Formula, Space group, Case, Method, Remark, Result, measured
cinnabar CdTe, P3121, -, hybrid DFT (HSE06), -, calculated E_gap 1.00 eV, "CdTe (phase not stated): band gap 1.44 eV (298 K, one of two polymorphs)"
CoPt₂Sn, P4/mmm, -, PBEsol+SOC, not the ground state, net magnetization 0.27 μB per atom, -
Sc2TeS, P63/mmc, -, BEEF-vdW, -, atomic volume 21.3 Å3/atom, -
ZnSiN2, R3m, at 6 GPa, DFT (PBEsol), -, lowest zone-centre optic mode frequency (negative when imaginary) 160.8 cm-1; average lattice thermal conductivity at room temperature 65.23 W/m-K; phonon thermal conductivity κph in the plane normal to c at room temperature 73.39 W/m-K; κL along the c axis at room temperature 48.90 W/m-K; orientation-averaged phonon thermal conductivity at room temperature for isotopically pure material 77.04 W/m-K, -